Crystal, Space group, Case, Functional, Result, observed
GeSi2O6, C222, "-2.25% biaxial strain in the (001) plane, other dimensions held", SevenNet-0 (machine-learned potential), total energy per atom referenced to zero strain 11.60 meV atom⁻¹; mean in-plane normal stress in the tension-positive convention -5.684 GPa, -
SnMn3, "P6_3/mmc, No. 194", spin polarisation off, RPBE, calculated band gap 0.0 eV, "SnMn3 (P63/mmc): band gap 0 eV (a metal, no gap)"